First-principles data

[r²SCAN+SOC] NaYO2 (P63/mmc), +1% uniaxial strain along [11-20]: calculated smallest direct gap = 4.716 eV
[r²SCAN] Lu2AgP2O (C2/m): mean distance from the Lu site to its first shell of neighbours = 2.220 Å
[GGA-PBEsol] lonsdaleite-type Sn, -1.5% (0001) biaxial strain, out-of-plane dimension fixed (remark: without LO-TO splitting): highest zone-center phonon frequency = 197 cm-1; vs measured: unstrained Sn (β-Sn, I41/amd): highest zone-centre phonon = 132.5 cm⁻¹ (Γ5 mode, neutron scattering)
[HSE] LiInTe2 (P-3m1), [11-20] axis strained uniaxially by -1.5%: calculated band gap = 0.65 eV; vs measured: unstrained LiInTe2 (tetragonal, I-42d): band gap = 1.5 eV (direct)
[HSE] Y6Al2CrN3 (C2/m) (remark: not the ground state; doubtful: the cell and its end members may not have kept one structure): energy of mixing from Y2CrN and Y2AlN in the R-3m structure = -2.106 meV/atom
[optB88-vdW] Cs3TlF4 (R3m), +2% biaxial strain in the (0001) plane: calculated band gap = 4.17 eV
[PET-OMat-S+D3(BJ) (machine-learned potential)] Nb2AsP (Pc): lowest optical phonon at the zone centre (negative if imaginary) = 139.5 cm⁻¹
[r²SCAN+rVV10] PdGeS4 (P2/m), at 4 GPa: lowest optical phonon at the zone centre (negative if imaginary) = 128.6 cm⁻¹
[r²SCAN+D3(BJ)] BaPbI (R-3m), [11-20] axis strained uniaxially by +1%: lattice constant c = 36.91 Å, density = 5.939 g/cm³, mean distance to the nearest neighbour = 3.316 Å, shortest distance from Ba to its first shell of neighbours = 3.419 Å, longest distance from Ba to its first shell of neighbours = 3.540 Å, mean transverse strain = -0.383 %
[TASK] NaAgGe2H6 (Pm): hole mass (harmonic mean over directions) = 1.122 m_e
[GGA-PBEsol] BaInGeH (P3m1) (remark: without LO-TO splitting): highest zone-center phonon frequency = 986 cm-1
[GGA-PBEsol] Ca2WO5 (C2): static dielectric constant = 10.1